DFT results

crystal	space group	functional	result	experimental value
MgV4C4	I4/m, no. 87	PBEsol	formation energy -0.45 eV/atom	-
CsAs3O4Cl2	P1, no. 1	r2SCANh	volume 25.1 Å³/atom	-
HfF4	I4/mmm, no. 139	PBE	magnetic moment 0.00 μB/atom	-
Mg2(OH)3Cl	Pm, no. 6	HSE06	theoretical least direct gap 5.52 eV	-
spinel Co2MnS4	-	r2SCAN	theoretical least direct gap 1.00 eV	-
Co2Ni	Pnma, no. 62	r2SCAN	density 9.22 g/cm³; energy above competing phases 11 meV/atom; cohesive energy 4.71 eV/atom; states at Fermi level 0.68 per eV per atom	-
ordered Cd0.5Zn0.5F2	I41/amd, no. 141	r2SCAN	magnetic moment 0.00 μB/atom	-
B2H5Cl	P21/m	r2SCAN+D4	magnetic moment 0.00 μB/atom	-
GeP	R3m, no. 160	r2SCAN+D4	density 4.23 g/cm³; energy above competing phases 85 meV/atom; states at Fermi level 0.13 per eV per atom	GeP (tetragonal high-pressure phase (distorted NaCl), quenched, I4mm): density = 4.9 g/cm³ (X-ray density)
FeSbO3	P4mm, no. 99	PBE+U	magnetic moment 0.00 μB/atom	-
K3FeO4	Fmm2, no. 42	r2SCAN	largest atomic moment 2.06 μB; magnetisation 0.00 T; lead of parallel spins over the best other order -6 meV per magnetic atom	-
Nb2W7S	P4/nmm, no. 129	r2SCAN+rVV10	density 15.49 g/cm³; energy above competing phases 49 meV/atom; cohesive energy 7.75 eV/atom; states at Fermi level 0.45 per eV per atom	-